First-principles data

At the PBEsol on HSE06 geometries level, a pair made of Si-site P and N-site O in beta-silicon nitride (charge +1, spin 1/2, on the N site with 3 Si at a mean 1.73 Å, about Cs symmetry, nucleus: N with 1 P at 1.66 Å and 2 Si at 1.78 to 1.79 Å, 1.66 Å from the atom with the most spin, mean of 2 alike) (remark: this charge is never the stable one) shows an isotropic ¹⁴N hfcc of 16.6 MHz, an axial part b of the ¹⁴N hyperfine interaction (A∥ = a$_{iso}$ + 2b) of 5.19 MHz, a ¹⁴N NQCC of -2.51 MHz and a N↑ − N↓ in the atom's Voronoi cell of 0.098 electrons.